DFT results

optB86b-vdW predicts that single-layer GaS stacked on polar single-layer CuGaP2Se6 (√3×√3 on 1×1 cells, rotated by 30°, the polar layer strained to fit, the polar layer's dipole away from GaS, which lies on its side without the Cu) (remark: not checked against measurements; the polarity is only the starting one, as the polar layer doesn't keep both) has a VB offset (positive when the GaS edge lies above the polar layer's) of -1.148 eV and a valence band edge E_v of GaS referenced to the vacuum level beneath the polar layer of -6.231 eV.
r2SCAN on HSE06 geometries predicts that W on Ga's site in wurtzite GaN (P63mc) (charge +1, spin 1, about C3v symmetry) has a combined contribution of all gallium atoms to the net spin magnetisation of 0.20 electrons, a combined contribution of all nitrogen atoms to the net spin magnetisation of 0.39 electrons and a combined contribution of all tungsten atoms to the net spin magnetisation of 1.41 electrons.
DD-PBE0 on HSE06 geometries gives a Cl–Ta defect pair (Cl_O–Ta_Zr) in baddeleyite (zirconium oxide) (charge -1, spin 1/2, on the O site with 3 Zr at a mean 2.09 Å, about C1 symmetry, nucleus: Ta with 6 O at 2.09 to 2.32 Å and 1 Cl at 2.39 Å, part of the defect and with the most spin) (remark: transition-metal guests' couplings missed their lab check; this charge is never the stable one; the orbital term is left out, and may be large; the isotropic part lacks core polarization) a dipolar hyperfine coupling constant of ¹⁸¹Ta (T in A∥ = a_iso + 2T) of -52.7 MHz.
HSE06 gives a B–Be defect pair (B_N–Be_B) in hexagonal boron nitride (at the measured lattice, charge 0, spin 1/2, about Cs symmetry, nucleus: B with 2 B at 1.59 Å, part of the defect and with the most spin) (remark: in a test radical the isotropic part was over 25% off the all-electron value) a smallest-magnitude ¹¹B A-tensor principal component of 35.7 MHz, an intermediate-magnitude principal value of the ¹¹B hyperfine tensor of 36.3 MHz, a principal ¹¹B hyperfine coupling constant with the largest absolute value of 139 MHz and a core-polarization correction to the ¹¹B Fermi-contact hyperfine coupling of -43.4 MHz.
RPBE ΔSCF on r2SCAN+rVV10 geometries predicts that a Mo atom (bonded to 5 Cl, and to N and 2 Ta of the surface) of intact adsorbed MoCl5 on distorted cubic TaN(100) without adsorbates (coverage 0.65 per nm²) (remark: its lab check passed, but had no case like this; the thin slab distorts; the surface is metastable, as it has a lower form; may be in another magnetic state; the slab is probably too thin, so it may be 0.4 eV off; its calibration, in a metal, may not carry over; less sure for a transition metal in a compound) has a Mo 3d5/2 binding energy (referenced to the Fermi level, calibrated to one measured line) of 228.29 eV.
HSE06 on r2SCAN+rVV10 geometries predicts that a CuLaP2Se6 monolayer isostructural with monolayer CuInP2S6 (uniform polarization reversal at fixed lattice) (remark: not checked against measurements; not at this method's own saddle) has a uniform polarization reversal barrier of 148.58 meV per 10-atom cell.
HSE06 on r2SCAN+rVV10 geometries gives P42/nmc-phase HfO2 whose cation sites are 6.25% Tb and whose O sites are 1.56% vacant, the vacancies compensating the dopant (stress-free, one quasi-random Hf30Tb2O63 cell) (remark: not checked against measurements; 4f levels left out) a highest occupied energy level vs. that of the polar Pca2_1 polymorph, aligned on the anions of -0.11 eV and a CBM relative to the polar Pca21 phase's CBM, anion-aligned of 1.1 eV.
ωB97X-D3(BJ) gives the bimolecular oxidative-addition reaction between Co(CO)2(NO)(g) and HBr(g) producing CoHBr(CO)2(NO)(g) (remark: spin-contaminated) a Hirshfeld stockholder charge of the first reactant's cobalt atom of 0.10 e.
RPBE gives a lone Na ad-atom on Fe(100) a shortest adatom–Fe bond length at the saddle point of the hop with the lowest activation energy of 2.98 Å, a vertical distance above the clean surface's outermost atom at the saddle of the minimum-barrier hop of 2.66 Å, a Bader charge at the transition state of the lowest-barrier hop of 0.69 e and a Hirshfeld spin moment (absolute value) of the diffusing adatom at the top of the lowest hopping barrier of 0.08 Bohr magnetons.
r2SCAN+rVV10 on rev-vdW-DF2 geometries predicts that an ordered monolayer of the phosphonic acid C11H26NO3P (R-PO(OH)2 → RPO3H* + H*, R = 11-aminoundecyl, H* on a surface anion) on bare wurtzite ZnO(10-10) (remark: this kind of calculation missed its lab check; at one density or more, a proton has passed between the heads, so the equation gives their average form; at one density or more, protons moved, so the layer isn't quite the equation's product) has a surface coverage that minimizes the energy per molecule (out of 2.39, 2.98 and 3.98) of 2.39 molecules/nm².
r2SCAN on r2SCAN+rVV10 geometries predicts that a C atom (in CH4AlO; bonded to 3 H and Al) of the adsorbed product of the step O-AlMe2* + H2O → O-AlMe(OH)* + CH4 (earlier: AlMe3 monomer binds at O-H and loses Me as CH4) on hydroxylated hexagonal La2O3(0001) with a surface OH concentration of 10.0 × 10¹⁴ cm⁻² (coverage 0.83 per nm²) (remark: one of several forms of this termination; the surface is metastable, as it has a lower form; the product may have lower forms) has a ground-state q_Bader(C) of -0.69 e.
LAK on r2SCAN geometries gives Pb-doped 4H-SiC (P6₃mc, 3.0×10²¹ cm⁻³, 6.25% of C sites substituted) (periodic array of neutral dopants, site beside 4 Si (hexagonal), at the undoped r2SCAN lattice, site symmetry 3m, no spin-orbit coupling) (remark: not checked against measurements; the structure may be peculiar to so small a cell; another form is close in energy, and other methods may prefer it; the doped cell is a semimetal) a calculated first moment of the lowest in-gap impurity band above the VBM of 0.08 eV, a calculated low-energy edge of the first impurity band in the forbidden gap, referenced to the valence band edge of -0.38 eV, a calculated upper edge of the lowest impurity band in the forbidden gap relative to the valence-band top of 0.44 eV, an occupancy of the lowest in-gap impurity band of 100 %, a fraction on Pb of the lowest impurity band in the gap of 15 % and a localization on the atoms neighbouring Pb of the lowest in-gap impurity band of 26 %.
LAK + Landauer transport gives N solute at the Σ13(510)[001] symmetric tilt grain boundary of fcc Cu (interstitial, 3.07 solute atoms per nm²) (remark: the same calculation in r2SCAN missed its lab check on pure metals' clean boundaries; may not be converged) an additional specific resistance due to the solute of 0.416 fΩ m², a resistance–area product (RA) of 0.532 fΩ m², a mean reflection coefficient for electrons of 37.5 % and a specific Landauer conductance (per unit area) of 0.7046 ×10¹⁵ S/m².
HSE06 gives Hf on Ge's site next to N on O's site in alpha-quartz GeO2 (P3121) (in its lowest form at each charge) (remark: the pair may not be bound; the supercell may bias an open shell's anisotropy; not checked against measurements) a rate of change of formation energy with (001) in-plane biaxial tensile strain at charge 0 of -76 meV/%, a lowest slope of formation energy vs. tensile strain among defect orientations, uniaxial stress along [100], charge 0 of -53 meV/% and a maximum ∂E_form/∂ε over orientations, uniaxial tension along [100] with lateral relaxation, charge state 0 of 9 meV/%.
r2SCAN+rVV10//rev-vdW-DF2 gives the reaction RhCl3* → RhCl2* + Cl* on Al/Rh-terminated RhAl(110) precovered with 5.9 Cl per nm² (1.01 nm² cell) (remark: the same calculation in rev-vdW-DF2 missed its lab check on clean surfaces' barriers; an adsorbed state may be short-lived; the saddle has no imaginary mode on a rigid slab) an E_a from the adsorbed reactant of 0.10 eV.
DD-PBE0 on r2SCAN geometries predicts that silver interstitial in amorphous La2Si2O7 (charge +1, mean over cells) (remark: not checked against measurements; a learned potential made the glass) has an effective migration barrier over 10 Å, measured from the lowest site of 1.76 eV.